Q: What does PBEsol on r²SCAN+rVV10 geometries give for a w-Al0.67Sc0.33N(0001) capacitor (W(110) electrodes, shorted, V = 0) (8 cation planes thick, ordered alloy with zigzag chains of the rarer cation, bcc W strained to fit the film, abrupt single-domain model, with 1 N added for each outermost cation at its top interface) (remark: not checked against measurements; an electrode reconstructed; such voltages were far off in lab checks, mostly with the wrong sign)?
A: The built-in voltage (Φ_Bn,top − Φ_Bn,bottom)/q at D = 0 is 0.91 V.

Q: What does RPBE on r²SCAN+rVV10 geometries give for the short-circuited Ir/o-Hf0.5Zr0.5O2/Ir heterostructure (polar Pca2_1 phase, all layers (111)-oriented) (6 cation planes thick, ordered alloy, fcc Ir strained to fit the film, abrupt single-domain model, polarization counted from cubic fluorite, with 1 O removed for each outermost cation at its top interface) (remark: not checked against measurements; such voltages were far off in lab checks, mostly with the wrong sign)?
A: The built-in voltage (Φ_Bn,top − Φ_Bn,bottom)/q at D = 0 is -0.54 V.

Q: What does r²SCAN+rVV10 give for the short-circuited TaN(111)/Pca2_1-Hf0.5Zr0.5O2(001)/TaN(111) heterostructure with each electrode terminated by its Ta plane (8 cation planes thick, ordered alloy, rock-salt TaN strained to fit the film, abrupt single-domain model, polarization counted from cubic fluorite, with 1/2 O removed for each outermost cation at its top interface) (remark: not checked against measurements; an electrode reconstructed; such voltages were far off in lab checks, mostly with the wrong sign)?
A: The built-in voltage (Φ_Bn,top − Φ_Bn,bottom)/q at D = 0 is -0.47 V.

Task: estimate the RPBE on r²SCAN+rVV10 geometries result for a shorted capacitor of tetragonal (P4mm) PbZr0.5Ti0.5O3 (001) between Ni(001) electrodes (16 cation planes thick, ending in (Zr,Ti)O2 below and PbO above, ordered alloy, fcc Ni strained to fit the film, single domain) (remark: not checked against measurements; an interface reacted; carriers spilled into the film in r2SCAN+rVV10, so barriers and fields reflect a pinned band edge, not the interface; such voltages were far off in lab checks, mostly with the wrong sign).
Answer: built-in voltage (Φ_Bn,top − Φ_Bn,bottom)/q at D = 0 0.44 V

Q: What does PBEsol on r²SCAN+rVV10 geometries give for a w-Al0.67Sc0.33N(0001) capacitor (Pt(111) electrodes, shorted, V = 0) (8 cation planes thick, ordered alloy with zigzag chains of the rarer cation, fcc Pt strained to fit the film, abrupt single-domain model, with Ru in place of the metal of the electrode's first plane at its top interface) (remark: not checked against measurements; an electrode reconstructed; such voltages were far off in lab checks, mostly with the wrong sign)?
A: The built-in voltage (Φ_Bn,top − Φ_Bn,bottom)/q at D = 0 is -0.28 V.

Task: estimate the PBEsol on r²SCAN+rVV10 geometries result for a w-Al0.67Sc0.33N(0001) capacitor (Mo(110) electrodes, shorted, V = 0) (8 cation planes thick, ordered alloy with zigzag chains of the rarer cation, bcc Mo strained to fit the film, abrupt single-domain model, with 1/3 N removed and 1/3 O added for each outermost cation at its top interface) (remark: not checked against measurements; such voltages were far off in lab checks, mostly with the wrong sign).
Answer: built-in voltage (Φ_Bn,top − Φ_Bn,bottom)/q at D = 0 -0.24 V

Task: estimate the PBEsol on r²SCAN+rVV10 geometries result for a short-circuited CoSi2(001)/Hf0.5Zr0.5O2(001)/CoSi2(001) capacitor with a ferroelectric Pca2_1 film and Si-terminated electrodes (8 cation planes thick, ordered alloy, fluorite-type CoSi2 strained to fit the film, abrupt single-domain model, polarization counted from cubic fluorite, with 1/2 O removed and 1/2 F added for each outermost cation at its top interface) (remark: not checked against measurements; the electrode is strained by up to 5.1%; such voltages were far off in lab checks, mostly with the wrong sign).
Answer: built-in voltage (Φ_Bn,top − Φ_Bn,bottom)/q at D = 0 -0.04 V

Task: estimate the r²SCAN+rVV10 result for a shorted capacitor of polar (Pca21) Hf0.5Zr0.5O2 (001) between Ti-ended TiN(111) electrodes (8 cation planes thick, ordered alloy, rock-salt TiN strained to fit the film, abrupt single-domain model, polarization counted from cubic fluorite, with Al in place of the metal of the electrode's first plane at its top interface) (remark: not checked against measurements; electrons in the film probably pin an interface's barrier; such voltages were far off in lab checks, mostly with the wrong sign).
Answer: built-in voltage (Φ_Bn,top − Φ_Bn,bottom)/q at D = 0 -0.16 V

Q: What does r²SCAN+rVV10 give for a wurtzite Al0.67Sc0.33N(0001) film sandwiched between Ti-terminated TiN(111) electrodes under short-circuit conditions (8 cation planes thick, ordered alloy with zigzag chains of the rarer cation, rock-salt TiN strained to fit the film, abrupt single-domain model, with Mo in place of the metal of the electrode's first plane at its top interface) (remark: not checked against measurements; the electrode is strained by up to 5.6%; an electrode reconstructed; such voltages were far off in lab checks, mostly with the wrong sign)?
A: The built-in voltage (Φ_Bn,top − Φ_Bn,bottom)/q at D = 0 is 0.09 V.

Q: What does PBEsol on r²SCAN+rVV10 geometries give for ferroelectric orthorhombic (Pca2_1) Hf0.5Zr0.5O2(001) sandwiched between RuAl(110) electrodes under short-circuit conditions (8 cation planes thick, ordered alloy, CsCl-type RuAl strained to fit the film, abrupt single-domain model, polarization counted from cubic fluorite, with 1/2 O removed and 1/2 N added for each outermost cation at its top interface) (remark: not checked against measurements; such voltages were far off in lab checks, mostly with the wrong sign)?
A: The built-in voltage (Φ_Bn,top − Φ_Bn,bottom)/q at D = 0 is 0.01 V.

Q: What does TASK on r²SCAN+rVV10 geometries give for a short-circuited W(110)/ZrO2(001)/W(110) capacitor with a polar Pca2_1 film (8 cation planes thick, bcc W strained to fit the film, abrupt single-domain model, polarization counted from cubic fluorite, with 1/2 O removed for each outermost cation at its top interface) (remark: not checked against measurements; such voltages were far off in lab checks, mostly with the wrong sign)?
A: The built-in voltage (Φ_Bn,top − Φ_Bn,bottom)/q at D = 0 is -0.37 V.

Q: What does TASK on r²SCAN+rVV10 geometries give for the short-circuited Pt/o-Hf0.5Zr0.5O2/Pt heterostructure (polar Pca2_1 phase, all layers (111)-oriented) (6 cation planes thick, ordered alloy, fcc Pt strained to fit the film, abrupt single-domain model, polarization counted from cubic fluorite, with 1/2 O removed and 1/2 N added for each outermost cation at its top interface) (remark: not checked against measurements; an electrode reconstructed; such voltages were far off in lab checks, mostly with the wrong sign)?
A: The built-in voltage (Φ_Bn,top − Φ_Bn,bottom)/q at D = 0 is -0.27 V.